Calculated properties

| crystal | symmetry | functional | result | lab value |
|---|---|---|---|---|
| Be$_3$N | P6$_3$22 | r²SCAN | density ρ 2.21 g/cc; formation energy with respect to competing phases 689 meV atom⁻¹; cohesive energy E$_c$ 4.12 eV atom⁻¹; DOS(E$_F$) 0.26 per eV per atom | - |
| Ba$_4$As$_3$ | I-43d | r2SCAN+rVV10 | density ρ 5.28 g/cc; formation energy with respect to competing phases 42 meV atom⁻¹; cohesive energy E$_c$ 3.91 eV atom⁻¹; DOS(E$_F$) 1.16 per eV per atom | - |
| Sn4Ge4SeS7 | P21 | rev-vdW-DF2 | density ρ 4.81 g/cc; formation energy with respect to competing phases 9 meV atom⁻¹ | - |
| LuRe$_3$B$_2$ | P6/mmm | r²SCAN | density ρ 15.42 g/cc; formation energy with respect to competing phases 219 meV atom⁻¹; cohesive energy E$_c$ 6.78 eV atom⁻¹; DOS(E$_F$) 0.61 per eV per atom | - |
| Ba2SnSbO6 | R3m | r2SCAN+rVV10 | density ρ 6.96 g/cc; formation energy with respect to competing phases 26 meV atom⁻¹; cohesive energy E$_c$ 5.19 eV atom⁻¹; DOS(E$_F$) 0.03 per eV per atom | - |
| KNbWO$_6$ | F-43m | r2SCAN+U | density ρ 5.76 g/cc; formation energy with respect to competing phases 58 meV atom⁻¹ | - |
| TaMn$_{11}$Ga$_3$Sn | Pm-3m | r²SCAN | density ρ 7.60 g/cc; formation energy with respect to competing phases 25 meV atom⁻¹; cohesive energy E$_c$ 3.58 eV atom⁻¹; DOS(E$_F$) 0.48 per eV per atom | - |
| CaP$_3$NOF$_{18}$ | P1 | r2SCAN+rVV10 | density ρ 2.78 g/cc; formation energy with respect to competing phases 0 meV atom⁻¹; cohesive energy E$_c$ 4.28 eV atom⁻¹ | - |
| spinel MnFe$_2$O$_4$ | Fd-3m | r2SCAN+U | density ρ 4.93 g/cc; formation energy with respect to competing phases -39 meV atom⁻¹ | density 5 g/cm³ (spinel, X-ray density) |
| Cu$_2$Nb$_4$O$_{11}$ | C2/c | r2SCAN+U | density ρ 5.34 g/cc | - |
| spinel CuAl$_5$S$_8$ | - | r²SCAN | density ρ 3.06 g/cc; formation energy with respect to competing phases -11 meV atom⁻¹; cohesive energy E$_c$ 4.43 eV atom⁻¹ | Cu0.5Al2.5S4 (alloy, spinel, Fd-3m): density 3.06 g/cm³ (X-ray density) |
| pyrochlore Nd$_2$Sn$_2$O$_7$ | - | r²SCAN | density ρ 7.08 g/cc; formation energy with respect to competing phases -123 meV atom⁻¹ | - |